We ran HSE06+BSE on the NaHS (11-20) surface (#160) (6.6 Å film) and found that its lowest direct exciton binding energy is 1.403 eV and its first bright exciton energy E_X is 2.830 eV.

We ran HSE06+BSE on Si3GeO8 (P-4) and found that its lowest direct exciton binding energy is 1.783 eV, its first bright exciton energy E_X is 5.978 eV, its threshold energy for strong absorption (10 per micrometer) is 5.857 eV, its 589 nm reflectivity is 5.013 % and its optical constant n at 589 nm is 1.577.

We ran HSE06+BSE on a sheet of PtPdSe4 (C2/m) (1 layer) and found that its lowest direct exciton binding energy is 0.422 eV and its first bright exciton energy E_X is 1.025 eV.

We ran HSE06+BSE on calcium magnesium vanadium oxide (Ca2MgV2O8) (#166) and found that its lowest direct exciton binding energy is 1.696 eV, its first bright exciton energy E_X is 3.640 eV, its threshold energy for strong absorption (10 per micrometer) is 3.778 eV, its 589 nm reflectivity is 12.16 % and its optical constant n at 589 nm is 2.071.

When thortveitite-type Cd2V2O7 is calculated with HSE06+BSE, the lowest direct exciton binding energy is 1.405 eV, the first bright exciton energy E_X is 3.347 eV and the n_BSE(589 nm) is 2.165.

We ran HSE06+BSE on a sheet of SnTeS4 (#10) (1 layer) and found that its lowest direct exciton binding energy is 0.494 eV and its first bright exciton energy E_X is 1.323 eV.

When a sheet of hafnium sulfide (HfS2) (#166) (1 layer) is calculated with HSE06+BSE, the lowest direct exciton binding energy is 0.673 eV and the first bright exciton energy E_X is 2.201 eV.

When a sheet of GeS (#156) (1 layer) is calculated with HSE06+BSE, the lowest direct exciton binding energy is 1.044 eV and the first bright exciton energy E_X is 2.434 eV.

We ran HSE06+BSE on a sheet of CaTlTeI (#160) (1 layer) and found that its lowest direct exciton binding energy is 0.703 eV and its first bright exciton energy E_X is 2.427 eV.

When a sheet of ScAgP2Se6 (#163) (1 layer) is calculated with HSE06+BSE, the lowest direct exciton binding energy is 0.845 eV and the first bright exciton energy E_X is 2.004 eV.

We ran HSE06+BSE on BaCa2MgSnSiO8 (#143) and found that its lowest direct exciton binding energy is 0.815 eV, its first bright exciton energy E_X is 4.268 eV and its n_BSE(589 nm) is 1.944.

We ran HSE06+BSE on the Rb2CdCl2Br2 (001) surface (#139) (8.4 Å film) and found that its lowest direct exciton binding energy is 1.543 eV and its first bright exciton energy E_X is 2.952 eV.